Computed values

Calculations on PuIr3B2 in P6/mmm (+2.4% biaxial strain in the (0001) plane) with DFT-LDA yield a density of states within about 0.2 eV of the Fermi energy of 1.149 states/eV per atom, a spin polarization P close to the Fermi level of 90.79 %, a maximum site-projected spin moment of 4.744 μ_B, an elastic strain energy of 20.94 meV/atom and a mean in-plane stress σ∥ (positive = tensile) of 10.77 GPa.
Calculations on In5Sn2 in C2/m (+0.5% uniaxial strain along [100]) with DFT-LDA (remark: doubtful) yield a density of states within about 0.2 eV of the Fermi energy of 0.452 states/eV per atom.
With DFT (PBEsol), we obtain for orthorhombic GaSc2B2P4N in No. 44 a density of states within about 0.2 eV of the Fermi energy of 0.158 states/eV per atom.
Calculations on In2Ga3As2Bi3 in Imm2 (+1.5% biaxial strain in the (001) plane, other dimensions held) with r2SCAN meta-GGA yield a density of states within about 0.2 eV of the Fermi energy of 0.070 states/eV per atom, an elastic strain energy of 4.235 meV/atom and a mean in-plane stress σ∥ (positive = tensile) of 1.496 GPa.
Calculations on MnP-type WP in Pnma with DFT (PBEsol) yield a density of states within about 0.2 eV of the Fermi energy of 0.403 states/eV per atom, a Hill shear modulus of 132.4 GPa, an E_VRH of 336.3 GPa, a Poisson's ratio (Hill) of 0.270, a longitudinal sound velocity vl (polycrystalline) of 5.798 km/s and an aggregate shear-wave velocity VS of 3.255 km/s.
With r2SCAN meta-GGA, we obtain for tetragonal MnFe4Co2Pd in No. 139 a density of states within about 0.2 eV of the Fermi energy of 0.636 states/eV per atom, a spin polarization P close to the Fermi level of -54.23 % and a maximum site-projected spin moment of 3.243 μ_B.
With MS-PBEl, we obtain for rhombohedral Ga4BN2As3 in No. 160 (at the lattice parameters of Ga4BN2P3) a density of states within about 0.2 eV of the Fermi energy of 0.130 states/eV per atom.
With revTPSS, we obtain for tetragonal Mg2Sc2Ti in No. 139 a density of states within about 0.2 eV of the Fermi energy of 0.816 states/eV per atom.